Computed values

Q: What does PBE give for CsSrBr₃ (cesium strontium bromide) [Pnma] (+3% (001) biaxial strain)?
A: The energy relative to the unstrained cell is 4.825 meV/atom and the mean in-plane stress, positive in tension is 0.628 GPa.

Task: estimate the MACE-MPA-0 (machine-learned potential) result for Au1 Cu2 Ni6 Sn3 [P3̄m1] (-1% (0001) biaxial strain).
Answer: energy relative to the unstrained cell 2.428 meV/atom and mean in-plane stress, positive in tension -2.828 GPa

Q: What does PBEsol give for ordered Sn₀.₅Ge₀.₂₅Si₀.₂₅ [P4̄m2] (uniaxial strain ∥ [110]: +1%)?
A: The energy relative to the unstrained cell is 0.506 meV/atom and the uniaxial stress, positive in tension is 0.665 GPa.

Q: What does PET-MAD-S 1.6 (machine-learned potential) give for Ge1 Mo1 Si3 Ti3 [Pm] (-1.5% (001) biaxial strain)?
A: The energy relative to the unstrained cell is 5.542 meV/atom and the mean in-plane stress, positive in tension is -4.041 GPa.

Task: estimate the PET-MAD-S 1.6 (machine-learned potential) result for Al1 Ga3 In2 Sb6 [Pmm2] (-2.4% (100) biaxial strain).
Answer: energy relative to the unstrained cell 10.96 meV/atom and mean in-plane stress, positive in tension -2.436 GPa

Q: What does PBEsol give for In1 O3 Sc1 [R3c] (-0.5% (101̄0) biaxial strain)?
A: The energy relative to the unstrained cell is 0.485 meV/atom and the mean in-plane stress, positive in tension is -1.268 GPa.

Q: What does PBE give for Cd1 S3 Zn2 [Imm2] (+1% (100) biaxial strain)?
A: The energy relative to the unstrained cell is 1.422 meV/atom and the mean in-plane stress, positive in tension is 1.171 GPa.

Task: estimate the PBEsol result for HgPbO3 [R32] (-1% biaxial strain in the (0001) plane).
Answer: energy relative to the unstrained cell 1.983 meV/atom and mean in-plane stress, positive in tension -2.098 GPa